Simulation summary

At the r²SCAN+rVV10 level, the yttrium scandium antimonide YSc₂Sb in Cmcm, #63 shows a density of 4.92 g cm⁻³, a ΔE vs. competing phases of 16 meV per atom, an E_coh per atom of 4.65 eV atom⁻¹ and a N(EF) of 0.56 per eV per atom. At the r²SCAN+U+rVV10 level, spinel CdFe₂O₄ in Fd-3m, #227 shows a density of 5.80 g cm⁻³ and a ΔE vs. competing phases of 27 meV per atom. Measurements on it find a density of 5.76 g/cm³ (spinel, X-ray density). At the DFT (r2SCAN) level, V2GaC in P63/mmc shows a density of 6.48 g cm⁻³, a ΔE vs. competing phases of -58 meV per atom, an E_coh per atom of 5.54 eV atom⁻¹ and a N(EF) of 0.58 per eV per atom. Experiment gives it a density of 6.39 g/cm³ (theoretical density from lattice parameters). At the vdW-DF-cx level, the bismuth indium selenide Bi₃InSe₆ in R3m, #160 shows a density of 7.35 g cm⁻³ and a ΔE vs. competing phases of 0 meV per atom.